First-principles data

lithium tetrafluoroaurate [C2/c, #15], substitutional S impurity at the F site (SF), on the 8f position with (x, y, z) = (0.11, 0.1, 0.68) | r²SCAN with HSE06 band edges | (+2/+1) CTL above the VBM: 1.08 eV | (+2/+1) CTL below the CBM: 3.26 eV | (+1/0) CTL above the VBM: 1.85 eV | donor ionization energy (+1/0): 2.48 eV | acceptor ionization energy (0/−1): 3.12 eV | (0/−1) CTL below the CBM: 1.22 eV
Mg5Te4Se [P3m1], (10-10) surface, ending in Mg5Te5 over Mg5Te3Se2, from the bulk band edges | r²SCAN+rVV10 | CBM depth below vacuum: 3.76 eV
orthorhombic perovskite strontium hafnate [Pnma, #62], Hf-on-Sr antisite defect (HfSr), in the growth environment that most promotes this defect | r²SCAN with HSE06 band edges | defect formation energy ΔH$_D$,q (q = +2, E$_F$ = E$_V$): -7.13 eV | defect formation energy ΔH$_D$,q (q = +1, E$_F$ = E$_V$): -1.99 eV | defect formation energy ΔH$_D$,q (q = -1, E$_F$ = E$_V$): 9.06 eV | defect formation energy ΔH$_D$,q (q = -2, E$_F$ = E$_V$): 14.67 eV
BaCu$_2$Te$_2$ (210) surface [Pnma, #62], terminated by Cu over Cu and Ba, from the bulk band edges | r²SCAN+rVV10 | IP: 3.95 eV